Relaxed structures from a DFT study of these cases:
- an O vacancy with added 2 H near the interface of monoclinic HfO2(001) on amorphous SiO2
- an O vacancy near the interface of monoclinic HfO2(001) on amorphous SiO2

They can include metastable forms and reference structures, such as a clean host or a free molecule. Learned potentials proposed many of the starting structures, and made any amorphous part.

A periodic cell (H2Hf50O177Si39, charge +1, net moment 1 μB), relaxed in HSE06:
268
Lattice="11.4649 0 0 0.1224 11.5557 0 0 0 26.6217" pbc="T T T"
O 0.523 4.087 0.046
O 10.483 1.839 0.102
O 2.873 8.654 0.078
O 7.944 8.841 0.11
O 3.439 11.332 0.076
O 1.184 6.742 0.213
O 6.15 4.163 0.312
O 2.775 2.307 0.509
O 9.629 5.303 0.525
O 0.583 9.312 0.503
O 7.438 0.265 0.633
O 5.469 7.037 0.734
Hf 5.67 11.405 0.68
Hf 3.562 6.801 0.917
Hf 9.996 9.023 0.965
Hf 0.776 2.24 1.208
Hf 7.752 4.495 1.248
Hf 9.111 0.794 1.401
Hf 4.71 3.208 1.379
Hf 2.4 10.109 1.536
Hf 0.128 5.594 1.573
Hf 6.823 8.005 1.677
O 1.181 0.321 1.77
O 8.297 2.69 1.821
O 3.613 4.932 1.759
O 5.869 9.742 1.911
O 10.625 7.359 2.008
O 5.467 1.473 2.371
O 10.117 10.701 2.401
O 0.899 3.784 2.536
O 7.742 6.174 2.475
O 3.278 8.368 2.56
O 10.811 1.756 2.732
O 8.616 8.671 2.733
O 3.865 10.977 2.739
O 6.296 4.036 2.829
O 1.652 6.276 2.837
O 3.527 2.872 3.208
O 10.316 5.12 3.228
O 8.131 0.559 3.296
O 1.243 9.749 3.263
O 5.866 7.576 3.481
Hf 0.203 0.006 3.635
Hf 7.128 2.292 3.674
Hf 2.614 4.628 3.682
Hf 9.496 6.97 3.697
Hf 4.826 9.353 3.753
Hf 3.958 1.058 4.003
Hf 10.853 3.354 4.14
Hf 1.766 7.948 4.116
Hf 8.656 10.304 4.105
Hf 6.306 5.701 4.164
O 1.917 0.819 4.391
O 8.845 3.041 4.507
O 4.32 5.388 4.494
O 6.655 9.999 4.484
O 11.218 7.575 4.569
O 5.857 1.308 5.048
O 10.546 10.545 5.047
O 1.288 3.646 5.097
O 8.212 5.927 5.134
O 3.634 8.226 5.149
O 11.137 1.464 5.333
O 4.284 10.811 5.281
O 6.592 3.783 5.385
O 2.058 6.075 5.42
O 8.936 8.38 5.403
O 3.585 2.083 5.881
O 1.38 8.977 5.923
O 10.486 4.385 5.957
O 5.962 6.653 6.048
O 8.278 11.248 5.956
Hf 1.591 1.737 6.261
Hf 8.478 4.04 6.321
Hf 10.874 8.635 6.328
Hf 6.219 10.969 6.253
Hf 3.921 6.368 6.359
Hf 9.893 0.407 6.693
Hf 5.299 2.762 6.701
Hf 3.171 9.662 6.711
Hf 0.765 5.066 6.766
Hf 7.736 7.296 6.774
O 2.17 11.46 7.049
O 8.954 2.224 7.126
O 4.376 4.559 7.155
O 11.299 6.86 7.24
H 6.815 9.149 7.199
O 10.873 10.28 7.649
O 6.183 1.083 7.679
O 1.638 3.367 7.708
O 8.567 5.659 7.77
O 4.005 7.945 7.785
O 0.104 1.288 7.939
O 4.844 10.499 7.945
O 7.023 3.645 7.989
O 2.429 5.928 8.041
O 9.335 8.193 8.055
O 8.818 0.082 8.534
O 4.245 2.443 8.523
O 2.025 9.305 8.499
O 11.137 4.711 8.619
O 6.668 7.068 8.639
Hf 1.099 11.109 8.847
Hf 7.896 1.875 8.867
Hf 3.312 4.222 8.956
Hf 5.622 8.787 8.963
Hf 10.243 6.511 9.054
Hf 4.695 0.62 9.263
Hf 0.165 2.889 9.35
Hf 9.376 9.842 9.344
Hf 7.084 5.216 9.418
Hf 2.476 7.566 9.432
O 2.714 0.248 9.671
O 7.38 9.493 9.77
O 9.631 2.444 9.853
O 5.097 4.902 9.863
O 0.51 7.128 9.928
O 11.243 10.13 10.196
O 6.589 0.82 10.27
O 2.015 3.186 10.301
O 8.942 5.404 10.429
O 4.426 7.755 10.389
O 0.469 0.991 10.533
O 7.335 3.293 10.511
O 5.119 10.243 10.512
O 2.838 5.61 10.634
O 9.665 7.901 10.791
O 4.329 1.645 11.048
O 2.105 8.85 11.113
O 8.958 10.93 11.147
O 11.249 3.873 11.242
Hf 2.324 1.215 11.512
O 6.712 6.145 11.503
Hf 7.023 10.577 11.516
Hf 9.233 3.59 11.561
Hf 4.701 5.922 11.63
Hf 0.127 8.255 11.727
Hf 6.124 2.241 11.791
Hf 10.761 11.529 11.817
Hf 3.831 9.479 11.903
Hf 1.562 4.586 12.017
Hf 8.509 6.886 12.311
O 3.076 11.176 12.371
O 5.011 3.868 12.506
O 7.48 8.764 12.461
O 1.471 6.871 12.573
O 11.008 9.839 12.708
O 9.636 1.661 12.774
O 2.548 2.89 12.831
O 7.206 0.706 12.853
O 7.632 3.097 13.027
O 4.013 7.71 12.992
O 0.699 0.635 13.121
O 9.346 4.979 13.053
O 5.517 10.495 13.081
O 10.514 7.055 13.195
O 3.289 5.39 13.266
H 7.126 8.749 13.358
Si 3.992 3.1 13.549
O 4.787 1.598 13.586
Si 8.253 1.727 13.638
O 0.474 4.745 13.639
Si 2.723 6.882 13.592
Si 10.607 5.56 13.941
Si 5.051 0.052 14.224
O 1.614 9.808 14.245
O 8.046 6.989 14.29
Si 0.845 11.273 14.447
O 3.872 3.495 15.06
O 2.315 7.405 15.065
O 3.958 11.017 15.061
O 10.81 11.02 15.055
O 8.204 1.697 15.254
O 6.163 0.258 15.36
O 10.394 5.33 15.523
Si 1.626 8.8 15.533
O 8.989 9.096 15.512
O 1.552 0.411 15.67
Si 8.244 7.654 15.74
O 11.547 8.647 15.951
Si 10.365 9.77 16
Si 6.895 1.397 16.227
Si 2.925 11.129 16.285
O 5.998 2.747 16.411
O 6.789 7.873 16.383
Si 4.603 3.588 16.488
O 4.768 5.168 16.744
O 2.463 9.609 16.666
O 9.038 6.863 16.929
Si 10.258 5.815 17.063
O 3.433 0.344 17.537
O 3.545 2.983 17.529
O 0.16 6.532 17.536
O 10.209 10.306 17.493
O 4.594 7.712 17.624
O 7.203 0.784 17.683
Si 6.102 8.316 17.766
Si 4.207 6.157 17.908
O 6.338 9.901 17.857
O 2.629 6.013 18.107
O 10.009 4.667 18.212
Si 3.085 1.696 18.371
O 1.509 1.702 18.679
Si 7.034 11.088 18.708
Si 1.201 6.36 18.755
Si 10.062 10.588 19.064
O 4.989 5.659 19.225
O 6.673 7.68 19.154
O 10.751 0.374 19.411
O 8.469 10.707 19.368
O 1.305 7.712 19.609
O 3.975 1.722 19.696
Si 10.714 4.369 19.68
O 0.657 5.17 19.698
Si 0.393 1.461 19.834
O 10.743 9.389 19.913
O 5.945 11.389 19.855
O 11.027 2.826 19.98
Si 6.151 6.426 20.034
O 7.387 5.446 20.309
O 1.82 10.11 20.447
Si 0.72 8.912 20.489
Si 4.82 0.78 20.688
O 9.797 4.856 20.921
O 1.188 0.988 21.183
O 5.836 1.707 21.517
Si 8.329 5.008 21.546
O 5.462 6.82 21.455
O 3.802 11.532 21.548
Si 2.198 11.224 21.575
O 5.231 4.195 21.974
O 0.538 8.475 22.041
O 7.751 3.589 22.139
Si 6.25 2.999 22.368
Si 5.034 5.701 22.544
O 8.293 6.188 22.678
O 1.708 10.6 23.011
O 3.541 5.818 23.086
Si 0.738 9.328 23.399
O 5.996 5.848 23.835
O 6.058 2.481 23.9
Si 7.393 6.609 23.976
O 10.77 9.81 23.95
O 10.128 0.698 24.329
O 7.12 8.171 24.251
O 11.225 2.987 24.412
O 1.706 4.674 24.356
Si 3.217 5.173 24.543
O 8.273 10.415 24.499
O 3.526 1.442 24.581
O 1.326 8.403 24.587
O 10.71 5.503 24.758
Si 9.802 10.765 24.797
Si 4.806 2.436 24.896
O 4.139 3.895 24.935
Si 0.329 4.358 25.056
Si 11.082 1.617 25.203
O 8.144 6.027 25.293
Si 7.273 9.411 25.295
O 1.121 1.093 25.677
O 3.445 6.226 25.689
O 5.942 10.188 25.732
Si 9.679 6.211 25.771
Si 2.76 1.107 25.97
O 10.142 7.714 26.015
Si 1.375 8.219 26.183
O 5.2 1.833 26.371
O 9.964 10.766 26.417

A periodic cell (H2Hf50O177Si39), relaxed in HSE06:
268
Lattice="11.4649 0 0 0.1224 11.5557 0 0 0 26.6217" pbc="T T T"
O 0.517 4.088 0.046
O 10.479 1.84 0.104
O 2.867 8.66 0.071
O 7.946 8.851 0.106
O 3.438 11.337 0.076
O 1.177 6.744 0.215
O 6.157 4.17 0.306
O 2.771 2.311 0.511
O 9.632 5.303 0.522
O 0.579 9.315 0.503
O 7.441 0.28 0.617
O 5.461 7.065 0.7
Hf 5.674 11.421 0.687
Hf 3.56 6.809 0.92
Hf 9.994 9.024 0.971
Hf 0.772 2.243 1.214
Hf 7.757 4.497 1.247
Hf 9.112 0.789 1.405
Hf 4.717 3.218 1.383
Hf 2.39 10.114 1.533
Hf 0.126 5.593 1.58
Hf 6.823 8 1.666
O 1.177 0.324 1.767
O 8.299 2.689 1.823
O 3.624 4.941 1.757
O 5.895 9.759 1.914
O 10.623 7.36 2.003
O 5.463 1.475 2.362
O 10.116 10.697 2.398
O 0.905 3.785 2.537
O 7.738 6.18 2.458
O 3.273 8.373 2.544
O 10.809 1.755 2.732
O 8.612 8.67 2.727
O 3.865 10.98 2.735
O 6.301 4.037 2.821
O 1.655 6.279 2.831
O 3.538 2.881 3.211
O 10.317 5.12 3.222
O 8.113 0.543 3.29
O 1.246 9.756 3.265
O 5.846 7.571 3.444
Hf 0.202 0.014 3.648
Hf 7.148 2.308 3.673
Hf 2.619 4.643 3.696
Hf 9.497 6.971 3.707
Hf 4.823 9.357 3.721
Hf 3.947 1.073 4.002
Hf 1.757 7.946 4.122
Hf 8.655 10.29 4.109
Hf 10.865 3.36 4.154
Hf 6.311 5.71 4.17
O 1.93 0.818 4.381
O 8.859 3.034 4.5
O 4.327 5.394 4.491
O 6.644 9.947 4.539
O 11.215 7.577 4.565
O 5.868 1.292 5.025
O 10.525 10.563 5.036
O 1.309 3.655 5.092
O 8.216 5.928 5.115
O 3.635 8.275 5.132
O 11.158 1.471 5.328
O 4.351 10.76 5.291
O 6.607 3.78 5.372
O 2.071 6.097 5.41
O 8.94 8.385 5.388
O 3.607 2.066 5.878
O 10.5 4.388 5.949
O 1.363 8.978 5.914
O 8.262 11.268 5.943
O 5.967 6.689 6.021
Hf 6.244 11.089 6.224
Hf 1.599 1.754 6.28
Hf 8.489 4.033 6.34
Hf 3.928 6.388 6.373
Hf 10.851 8.628 6.353
Hf 9.905 0.417 6.716
Hf 5.303 2.805 6.732
Hf 3.109 9.67 6.721
Hf 0.777 5.074 6.795
Hf 7.747 7.29 6.794
O 2.157 11.46 7.013
O 8.967 2.225 7.118
O 4.397 4.587 7.146
H 6.802 9.11 7.146
O 11.32 6.872 7.242
O 6.202 1.098 7.636
O 10.888 10.284 7.629
O 1.66 3.363 7.695
O 8.584 5.656 7.744
O 4.029 7.992 7.725
O 4.934 10.473 7.809
O 0.104 1.293 7.929
O 7.041 3.644 7.985
O 2.456 5.929 8.028
O 9.334 8.2 8.026
O 8.818 0.075 8.503
O 4.287 2.479 8.524
O 2.041 9.329 8.494
O 11.163 4.707 8.605
O 6.682 7.066 8.629
Hf 7.911 1.877 8.913
Hf 1.094 11.13 8.869
Hf 3.333 4.234 8.989
Hf 5.629 8.797 9.012
Hf 10.242 6.515 9.087
Hf 4.715 0.603 9.267
Hf 0.166 2.893 9.375
Hf 7.112 5.223 9.444
Hf 9.37 9.842 9.387
Hf 2.473 7.572 9.453
O 2.697 0.337 9.59
O 5.121 4.923 9.849
O 7.373 9.493 9.757
O 9.64 2.43 9.859
O 0.544 7.062 9.932
O 6.594 0.861 10.227
O 11.269 10.132 10.175
O 2.018 3.2 10.287
O 4.392 7.707 10.305
O 8.983 5.346 10.356
O 4.998 10.339 10.353
O 0.469 0.987 10.543
O 7.336 3.308 10.525
O 2.862 5.591 10.652
O 9.736 7.884 10.72
O 4.325 1.639 11.027
O 2.144 8.771 11.118
O 8.972 10.944 11.111
O 11.25 3.862 11.24
Hf 2.346 1.179 11.52
O 6.753 6.192 11.503
Hf 9.214 3.616 11.582
Hf 4.746 5.923 11.639
Hf 0.16 8.22 11.724
H 5.867 8.753 11.744
Hf 7.061 10.312 11.709
Hf 6.133 2.168 11.785
Hf 10.758 11.513 11.821
Hf 3.992 9.416 11.877
Hf 1.552 4.571 12.019
O 3.055 11.099 12.261
O 5.045 3.896 12.456
Hf 8.463 7.056 12.473
O 1.471 6.801 12.589
O 7.986 8.909 12.642
O 11.066 9.817 12.682
O 9.645 1.63 12.789
O 2.561 2.886 12.819
O 7.206 0.646 12.875
O 7.628 3.048 13.023
O 4.017 7.602 12.965
O 9.364 4.937 13.077
O 5.433 10.568 13.113
O 0.705 0.625 13.154
O 10.515 7.045 13.224
O 3.287 5.306 13.305
Si 3.998 3.2 13.521
O 4.807 1.675 13.557
Si 8.252 1.677 13.631
Si 2.729 6.815 13.598
O 0.475 4.715 13.658
Si 10.605 5.535 13.952
Si 5.008 0.145 14.228
O 1.62 9.805 14.264
O 8.057 6.843 14.423
Si 0.804 11.242 14.459
O 10.752 10.949 15.015
O 3.85 11.226 15.039
O 3.915 3.502 15.065
O 2.338 7.388 15.061
O 8.201 1.672 15.256
O 6.096 0.299 15.399
Si 1.666 8.791 15.535
O 10.415 5.326 15.55
O 9.008 9.005 15.622
O 1.415 0.355 15.766
Si 8.231 7.585 15.825
O 0.135 8.644 16.009
Si 10.378 9.728 16.022
Si 6.896 1.411 16.233
Si 2.872 11.158 16.3
O 6.033 2.78 16.454
Si 4.625 3.598 16.495
O 6.777 7.832 16.456
O 2.547 9.593 16.645
O 4.771 5.179 16.774
O 9.005 6.781 17.028
Si 10.257 5.77 17.093
O 3.56 2.982 17.53
O 10.255 10.335 17.499
O 3.371 0.341 17.581
O 0.145 6.51 17.581
O 7.215 0.789 17.689
O 4.574 7.72 17.68
Si 6.084 8.323 17.808
Si 4.202 6.158 17.936
O 6.332 9.908 17.875
O 2.625 5.994 18.136
O 10.041 4.604 18.24
Si 3.079 1.716 18.387
O 1.508 1.771 18.726
Si 7.048 11.096 18.706
Si 1.199 6.345 18.783
Si 10.081 10.6 19.063
O 6.65 7.713 19.213
O 4.984 5.664 19.259
O 10.768 0.383 19.441
O 8.485 10.711 19.364
O 1.312 7.703 19.629
O 3.982 1.729 19.709
Si 10.724 4.357 19.72
O 0.666 5.161 19.744
Si 0.402 1.472 19.873
O 10.755 9.398 19.919
O 5.969 11.401 19.867
O 11.024 2.822 20.076
Si 6.141 6.44 20.062
O 7.38 5.459 20.33
Si 0.726 8.912 20.493
O 1.836 10.102 20.459
Si 4.832 0.783 20.689
O 9.795 4.875 20.942
O 1.208 0.978 21.21
O 5.839 1.712 21.531
O 5.458 6.827 21.489
Si 8.326 5.019 21.56
Si 2.218 11.214 21.586
O 3.822 11.524 21.554
O 5.228 4.197 21.991
O 0.536 8.476 22.047
O 7.75 3.599 22.154
Si 6.251 3.004 22.378
Si 5.028 5.701 22.565
O 8.284 6.196 22.698
O 1.729 10.588 23.023
O 3.531 5.817 23.095
Si 0.742 9.327 23.402
O 6.059 2.488 23.912
O 5.987 5.845 23.859
Si 7.381 6.614 23.992
O 10.778 9.82 23.952
O 10.122 0.702 24.331
O 7.105 8.176 24.259
O 11.211 2.99 24.415
O 1.697 4.665 24.356
Si 3.204 5.173 24.55
O 8.275 10.414 24.494
O 3.524 1.446 24.584
O 1.318 8.393 24.589
O 10.703 5.506 24.756
Si 9.802 10.767 24.798
Si 4.802 2.441 24.901
O 4.133 3.898 24.941
Si 0.318 4.359 25.059
Si 11.077 1.619 25.206
O 8.137 6.037 25.309
Si 7.269 9.421 25.297
O 1.119 1.096 25.672
O 3.427 6.226 25.693
O 5.941 10.202 25.733
Si 9.678 6.217 25.774
Si 2.756 1.111 25.973
O 10.141 7.72 26.011
Si 1.369 8.218 26.185
O 5.198 1.842 26.374
O 9.963 10.768 26.417

A periodic cell (H2Hf50O177Si39, charge -1, net moment 1 μB), relaxed in HSE06:
268
Lattice="11.4649 0 0 0.1224 11.5557 0 0 0 26.6217" pbc="T T T"
O 0.516 4.088 0.049
O 10.489 1.837 0.1
O 2.868 8.656 0.077
O 7.941 8.844 0.108
O 3.44 11.332 0.061
O 1.169 6.741 0.204
O 6.163 4.17 0.302
O 2.769 2.309 0.499
O 9.632 5.309 0.52
O 0.579 9.316 0.504
O 7.435 0.26 0.64
O 5.459 7.039 0.741
Hf 5.66 11.41 0.718
Hf 3.553 6.809 0.951
Hf 9.994 9.027 0.977
Hf 0.776 2.241 1.219
Hf 7.758 4.498 1.253
Hf 9.108 0.798 1.41
Hf 4.726 3.219 1.391
Hf 2.406 10.115 1.542
Hf 0.131 5.596 1.588
O 3.621 4.931 1.747
Hf 6.822 7.999 1.687
O 1.185 0.324 1.756
O 8.308 2.695 1.809
O 5.871 9.734 1.897
O 10.627 7.361 1.999
O 5.477 1.473 2.359
O 10.122 10.7 2.389
O 0.908 3.785 2.536
O 7.746 6.174 2.47
O 3.285 8.374 2.551
O 10.816 1.757 2.728
O 8.622 8.67 2.722
O 3.888 10.991 2.705
O 6.301 4.033 2.82
O 1.674 6.282 2.816
O 3.546 2.885 3.204
O 10.327 5.125 3.224
O 8.151 0.574 3.294
O 1.257 9.761 3.26
O 5.88 7.581 3.485
Hf 0.212 0.017 3.648
Hf 7.141 2.302 3.689
Hf 2.62 4.635 3.698
Hf 9.498 6.976 3.711
Hf 4.837 9.358 3.765
Hf 3.968 1.065 4.007
Hf 1.77 7.952 4.128
Hf 8.67 10.307 4.109
Hf 10.865 3.357 4.157
Hf 6.317 5.701 4.18
O 1.926 0.837 4.366
O 6.666 10.037 4.434
O 8.857 3.049 4.496
O 4.33 5.395 4.478
O 11.222 7.576 4.559
O 5.87 1.318 5.03
O 10.561 10.556 5.033
O 1.305 3.653 5.089
O 8.227 5.935 5.12
O 3.633 8.23 5.129
O 11.151 1.473 5.325
O 4.281 10.831 5.25
O 6.61 3.789 5.377
O 2.069 6.079 5.405
O 8.943 8.392 5.385
O 3.598 2.077 5.876
O 1.383 8.967 5.918
O 8.286 11.242 5.939
O 10.499 4.385 5.95
O 5.972 6.65 6.037
Hf 6.224 10.972 6.234
Hf 1.602 1.738 6.275
Hf 8.489 4.035 6.34
Hf 10.875 8.633 6.347
Hf 3.929 6.373 6.371
Hf 9.897 0.407 6.707
Hf 5.31 2.767 6.72
Hf 3.184 9.665 6.708
Hf 0.78 5.066 6.788
Hf 7.743 7.304 6.789
O 2.16 11.453 7.009
O 8.962 2.221 7.114
O 4.389 4.564 7.136
O 11.32 6.864 7.236
H 6.822 9.152 7.175
O 10.888 10.279 7.63
O 6.19 1.072 7.651
O 1.656 3.356 7.694
O 8.577 5.662 7.741
O 4.027 7.958 7.745
O 0.107 1.287 7.93
O 4.865 10.492 7.882
O 7.041 3.64 7.982
O 2.45 5.917 8.027
O 9.342 8.195 8.033
O 8.823 0.073 8.51
O 4.284 2.47 8.523
O 2.051 9.32 8.488
O 11.158 4.7 8.603
O 6.684 7.079 8.624
Hf 7.897 1.866 8.9
Hf 1.108 11.114 8.852
Hf 3.336 4.223 8.974
Hf 5.628 8.809 9.004
Hf 10.247 6.512 9.077
Hf 4.726 0.6 9.264
Hf 0.163 2.881 9.363
Hf 7.114 5.225 9.424
Hf 2.482 7.574 9.436
Hf 9.364 9.842 9.38
O 2.701 0.328 9.601
O 5.122 4.936 9.835
O 7.379 9.467 9.785
O 9.633 2.427 9.856
O 0.547 7.067 9.924
O 6.602 0.857 10.243
O 11.266 10.121 10.172
O 2.013 3.197 10.283
O 8.98 5.342 10.346
O 4.399 7.72 10.314
O 5.036 10.341 10.392
O 0.469 0.983 10.543
O 7.327 3.312 10.519
O 2.867 5.586 10.651
O 9.739 7.868 10.735
O 4.325 1.646 11.036
O 2.149 8.769 11.117
O 8.971 10.937 11.119
O 11.246 3.862 11.235
Hf 2.35 1.175 11.512
O 6.757 6.201 11.497
Hf 9.209 3.619 11.564
Hf 4.751 5.933 11.622
Hf 0.166 8.222 11.712
Hf 7.052 10.309 11.714
Hf 6.131 2.172 11.781
H 5.862 8.747 11.798
Hf 10.759 11.509 11.81
Hf 3.993 9.415 11.884
Hf 1.548 4.566 12
O 3.054 11.101 12.272
O 5.05 3.91 12.449
Hf 8.468 7.062 12.46
O 1.469 6.796 12.583
O 7.991 8.909 12.657
O 11.083 9.819 12.684
O 9.646 1.623 12.79
O 2.56 2.89 12.814
O 7.201 0.647 12.884
O 7.632 3.051 13.018
O 4.01 7.597 12.973
O 9.367 4.941 13.066
O 5.427 10.573 13.133
O 0.697 0.625 13.161
O 10.519 7.051 13.237
O 3.284 5.295 13.307
Si 3.993 3.229 13.51
O 4.81 1.697 13.562
Si 8.253 1.679 13.624
Si 2.724 6.804 13.592
O 0.478 4.713 13.653
Si 10.609 5.534 13.94
Si 5 0.166 14.226
O 1.621 9.799 14.267
O 8.05 6.832 14.422
Si 0.789 11.229 14.452
O 10.74 10.932 15.016
O 3.834 11.27 15.041
O 3.917 3.513 15.062
O 2.332 7.376 15.06
O 8.196 1.679 15.255
O 6.081 0.309 15.409
O 10.417 5.316 15.544
Si 1.672 8.784 15.533
O 9.012 8.984 15.639
O 1.386 0.336 15.777
Si 8.225 7.568 15.821
O 0.145 8.643 16.024
Si 10.379 9.715 16.027
Si 6.894 1.419 16.228
Si 2.857 11.16 16.297
O 6.033 2.789 16.463
Si 4.622 3.601 16.49
O 6.774 7.827 16.461
O 2.563 9.586 16.637
O 4.766 5.181 16.783
O 8.988 6.754 17.028
Si 10.249 5.755 17.083
O 3.553 2.981 17.522
O 10.252 10.326 17.504
O 3.346 0.337 17.589
O 0.129 6.505 17.582
O 7.216 0.795 17.687
O 4.568 7.725 17.682
Si 6.081 8.326 17.808
Si 4.193 6.164 17.937
O 6.332 9.911 17.875
O 2.614 6.002 18.134
O 10.041 4.587 18.233
Si 3.069 1.719 18.383
O 1.499 1.788 18.728
Si 7.046 11.103 18.702
Si 1.186 6.347 18.78
Si 10.077 10.603 19.065
O 6.638 7.719 19.219
O 4.966 5.674 19.267
O 10.764 0.388 19.436
O 8.481 10.717 19.365
O 1.296 7.706 19.625
O 3.973 1.736 19.704
Si 10.716 4.356 19.718
O 0.658 5.16 19.743
Si 0.397 1.477 19.874
O 10.748 9.406 19.932
O 5.966 11.412 19.861
O 11.017 2.823 20.088
Si 6.128 6.446 20.068
O 7.366 5.463 20.326
Si 0.721 8.914 20.498
O 1.834 10.102 20.455
Si 4.828 0.793 20.684
O 9.782 4.882 20.932
O 1.206 0.977 21.206
O 5.832 1.725 21.524
O 5.449 6.835 21.495
O 3.82 11.527 21.545
Si 8.315 5.029 21.557
Si 2.217 11.214 21.584
O 5.22 4.207 21.993
O 0.542 8.475 22.049
O 7.742 3.608 22.151
Si 6.243 3.013 22.382
Si 5.023 5.708 22.576
O 8.278 6.211 22.686
O 1.732 10.587 23.017
O 3.53 5.831 23.109
Si 0.743 9.329 23.407
O 6.057 2.49 23.91
O 5.994 5.848 23.859
O 10.775 9.828 23.936
Si 7.383 6.626 23.993
O 10.12 0.705 24.327
O 7.098 8.184 24.26
O 11.218 2.99 24.414
O 1.7 4.671 24.363
O 8.274 10.412 24.492
O 3.528 1.452 24.579
Si 3.205 5.181 24.568
O 1.32 8.402 24.592
O 10.705 5.506 24.753
Si 9.8 10.769 24.797
Si 4.804 2.444 24.909
O 4.139 3.904 24.932
Si 0.32 4.36 25.065
Si 11.083 1.616 25.205
O 8.147 6.042 25.296
Si 7.265 9.428 25.308
O 1.123 1.084 25.65
O 3.433 6.233 25.707
O 5.939 10.212 25.733
Si 9.684 6.223 25.775
Si 2.756 1.109 25.967
O 10.141 7.728 26.002
Si 1.369 8.22 26.192
O 5.2 1.843 26.376
O 9.965 10.765 26.41
